compound; case; method; remark; result
Lu-doped polar orthorhombic Hf0.5Zr0.5O2 (Pca2₁) with Lu on 6.25% of cation sites and charge-compensating vacancies on 1.56% of O sites; (111) film, -2% biaxial strain, Hf15Zr15Lu2O63 SQS cell, homogeneous polarization switching with polar and spacer layers interchanged; HSE06 on r2SCAN+rVV10 geometries; -; theoretical electronic band gap (at the transition state) 5.24 eV
bilayer of GaSe-type GaInSe2 (Se-Ga-In-Se from the bottom) on ZrSe2 in AbC AbbA stacking; atomic planes listed from the bottom, A/B/C for anions, layers strained to share one in-plane unit cell; rev-vdW-DF2 with spin-orbit coupling; not checked against measurements; theoretical electronic band gap 0.42 eV
indium- and yttrium-codoped wurtzite AlN, with 12.5% and 12.5% of cation sites occupied, respectively; stress-free, one Al36In6Y6N48 SQS, homogeneous ferroelectric reversal along the path through the layered-hexagonal nonpolar reference; HSE06 on r2SCAN+rVV10 geometries; -; theoretical electronic band gap (at the transition state) 3.11 eV
Ga-doped polar orthorhombic ZrO2 (Pca2₁) with Ga on 6.25% of cation sites and charge-compensating vacancies on 1.56% of O sites; (001) film, -1% biaxial strain, Zr30Ga2O63 SQS cell, homogeneous polarization switching with polar and spacer layers interchanged; HSE06 on r2SCAN+rVV10 geometries; -; theoretical electronic band gap (at the transition state) 5.11 eV
ZB GaN containing 8.33% zinc and 8.33% germanium (cation basis); zero pressure, one Ga40Zn4Ge4N48 SQS; HSE06 on r2SCAN+rVV10 geometries; this method missed its lab check; theoretical electronic band gap (counting any defect levels) 2.45 eV
polar orthorhombic (Pca21) HfO2 with Gd on 6.25% of the cation sites and compensating vacancies on 1.56% of the O sites; (001) film at -3% biaxial strain, one quasi-random Hf30Gd2O63 cell, uniform polarization reversal with the polar and spacer layers swapping roles; HSE06 on r2SCAN+rVV10 geometries; 4f levels left out; theoretical electronic band gap (at the transition state) 5.25 eV
Hf,C-codoped wurtzite Al0.67Sc0.33N with 2.08% of the cation sites occupied by Hf and 2.08% of the anion sites by C; zero pressure, one Al31Sc16HfCN47 SQS; HSE06 on r2SCAN+rVV10 geometries; this method missed its lab check; theoretical electronic band gap (counting any defect levels) 3.84 eV
perovskite-type BaTiO3/BaZrO3 superlattice with (111) interfaces; 3 and 1 cation planes in turn, stress-free, space group Cm; HSE06 on r2SCAN+rVV10 geometries; "not checked against measurements; functionals give different space groups"; theoretical electronic band gap 3.74 eV
polar o-Hf0.5Zr0.5O2 co-doped on the cation sublattice with Y (12.5%) and Mo (6.25%); mechanically free, single SQS configuration Hf13Zr13Y4Mo2O64, uniform polarization flip, spacer layers turn polar and polar layers turn into spacers; HSE06 on r2SCAN+rVV10 geometries; -; theoretical electronic band gap (at the transition state) 3.22 eV
wurtzite BeO with Mg on 41.7% of the cation sites; stress-free, one quasi-random Be28Mg20O48 cell, uniform polarization reversal through the layered hexagonal structure; HSE06 on r2SCAN+rVV10 geometries; -; theoretical electronic band gap (at the transition state) 5.94 eV
HfO2 in the polar orthorhombic (Pca2₁) phase with anion-site N (3.12%) and compensating vacancies on 1.56% of the O sites; (001)-oriented film, 0% biaxial strain, Hf32O61N2 supercell; r²SCAN; not checked against measurements; theoretical electronic band gap (counting any defect levels) 3.88 eV
Zn0.67Mg0.33O in the layered hexagonal phase constrained to stay flat, with Se replacing 4.17% of the anions; zero pressure, one Zn32Mg16O46Se2 SQS; LDA; the same calculation in HSE06 missed its lab check; theoretical electronic band gap (counting any defect levels) 1.15 eV
monoclinic (P21/c) ZrO2 with Sn on 6.25% of the cation sites; clamped to the polar phase's (001) plane at 0% biaxial strain, in its own lowest orientation, one quasi-random Zr30Sn2O64 cell; PBEsol; not checked against measurements; theoretical electronic band gap (counting any defect levels) 3.44 eV
polar orthorhombic (Pca21) ZrO2 with Sc on 12.5% of the cation sites and Mo on 6.25% of the cation sites; stress-free, one quasi-random Zr26Sc4Mo2O64 cell, uniform polarization reversal with the polar and spacer layers swapping roles; HSE06 on r2SCAN+rVV10 geometries; "the band's highest image may be no saddle; another path to the same state is lower"; theoretical electronic band gap (at the transition state) 3.59 eV
monoclinic (P21/c) Hf0.25Zr0.75O2 with La on 6.25% of the cation sites and compensating vacancies on 1.56% of the O sites; stress-free, one quasi-random Zr23Hf7La2O63 cell; HSE06; not checked against measurements; theoretical electronic band gap (counting any defect levels) 5.05 eV
GaN (wurtzite), Cr content 16.7% of cation sites; stress-free, one Ga40Cr8N48 SQS, homogeneous ferroelectric reversal along the path through the layered-hexagonal nonpolar reference; HSE06 on r2SCAN+rVV10 geometries; -; theoretical electronic band gap (at the transition state) 1.85 eV
zinc- and germanium-codoped wurtzite GaN, with 12.5% and 12.5% of cation sites occupied, respectively; 0 GPa, one Ga36Zn6Ge6N48 quasirandom supercell, lowest of the unconstrained ferroelectric switching paths found, 48 formula units; HSE06 on r2SCAN+rVV10 geometries; -; theoretical electronic band gap (at the transition state) 2.27 eV
tetragonal (P42/nmc) ZrO2 with Ba on 6.25% of the cation sites and Ta on 12.5% of the cation sites; stress-free, one quasi-random Zr26Ta4Ba2O64 cell; r2SCAN+rVV10; "not checked against measurements; the tetragonal cell is distorted, and is tetragonal only on average"; theoretical electronic band gap (counting any defect levels) 3.91 eV
lutetium-doped HfO2, antipolar orthorhombic phase (Pbca), 6.25% of cation sites doped, 1.56% of oxygen sites vacant as compensation; polar-phase (001) in-plane lattice, ε_∥ = -2%, this phase in its lowest-energy epitaxial orientation, single quasirandom Hf30Lu2O63 supercell; HSE06 on r2SCAN+rVV10 geometries; not checked against measurements; theoretical electronic band gap (counting any defect levels) 5.07 eV
perovskite BaTiO3:Mg,La (1 Mg_Ti + 2 La_Ba per 8 f.u.); lowest-energy configuration in the search, zero-stress geometry, symmetry Cm; HSE06 on r2SCAN+rVV10 geometries; not checked against measurements; theoretical electronic band gap 3.72 eV
wurtzite AlN co-doped with 25% Mg and 25% Hf on the cation sublattice, with the dopants filling adjacent basal planes one after another; variable-cell relaxation to zero stress, Al24Mg12Hf12N48 supercell; HSE06 on r2SCAN+rVV10 geometries; this method missed its lab check; theoretical electronic band gap (counting any defect levels) 3.06 eV
tetragonal (P42/nmc) HfO2 co-doped with 6.25 at.% Mg and 6.25 at.% W (cation basis); zero pressure, one Hf28Mg2W2O64 SQS; HSE06; "not checked against measurements; the tetragonal cell is distorted, and is tetragonal only on average"; theoretical electronic band gap (counting any defect levels) 4.38 eV
Y-doped polar orthorhombic Hf0.75Zr0.25O2 (Pca2₁) with Y on 12.5% of cation sites and charge-compensating vacancies on 3.12% of O sites; zero pressure, one Hf21Zr7Y4O62 SQS; HSE06; not checked against measurements; theoretical electronic band gap (counting any defect levels) 5.44 eV
PtSSe (Se/Pt/S, bottom to top) atop monolayer PtS2, AbC BaC stacking; atomic planes listed from the bottom, A/B/C for anions, layers strained to share one in-plane unit cell; HSE06 on r2SCAN+rVV10 geometries; not checked against measurements; theoretical electronic band gap 1.66 eV
perovskite SrTiO3:Na,Ta (4 Na_Sr + 4 Ta_Ti per 8 f.u.); single quasirandom supercell with P1 symmetry at zero stress; HSE06 on r2SCAN+rVV10 geometries; not checked against measurements; theoretical electronic band gap 3.70 eV
single-layer GaSe-structured InS atop a polar single layer of α-In2Se3-structured In2S3; GaSe-type InS on the fourfold side of the polar layer, 1×1 on 1×1, polar layer strained, dipole pointing toward it; r2SCAN+rVV10; not checked against measurements; theoretical electronic band gap 1.28 eV
bilayer van der Waals heterostructure of MgBr2 on HfSe2 with parallel AbC AbC stacking; atomic planes listed from the bottom, A/B/C for anions, layers strained to share one in-plane unit cell; LDA; not checked against measurements; theoretical electronic band gap 0.40 eV
sodium- and aluminum-codoped wurtzite ZnO, with 4.17% and 4.17% of cation sites occupied, respectively; zero pressure, one Zn44Na2Al2O48 SQS; HSE06 on r2SCAN+rVV10 geometries; this method missed its lab check; theoretical electronic band gap (counting any defect levels) 2.59 eV
polar o-Hf0.5Zr0.5O2 co-doped on the cation sublattice with Mg (3.12%) and W (3.12%); 0 GPa, one Hf15Zr15MgWO64 quasirandom supercell, lowest of the unconstrained ferroelectric switching paths found, 32 formula units; HSE06 on r2SCAN+rVV10 geometries; -; theoretical electronic band gap (at the transition state) 4.20 eV
rock salt Al0.75Sc0.25N with Mg on 8.33% of the cation sites and Hf on 8.33% of the cation sites; stress-free, one quasi-random Al28Sc12Hf4Mg4N48 cell; r2SCAN+rVV10; the same calculation in HSE06 missed its lab check; theoretical electronic band gap (counting any defect levels) 1.61 eV
La-doped polar orthorhombic HfO2 (Pca2₁) with La on 12.5% of cation sites and charge-compensating vacancies on 3.12% of O sites; film orientation (111), biaxial strain 0%, one Hf28La4O62 SQS, switching path: uniform, via Pbcm, oxygen through the cation planes; HSE06 on r2SCAN+rVV10 geometries; includes an atom's hop to another site; theoretical electronic band gap (at the transition state) 4.64 eV
the 180° domain wall on (11-20) in R3c LiNbO3; the Y wall; r2SCAN+rVV10; not checked against measurements; "theoretical electronic band gap (of a single domain, on the supercell's k-mesh) 4.02 eV; theoretical electronic band gap (with the walls, on the supercell's k-mesh) 3.54 eV; valence-band edge shift with respect to the single domain 0.07 eV; ΔE_c relative to a single domain -0.40 eV"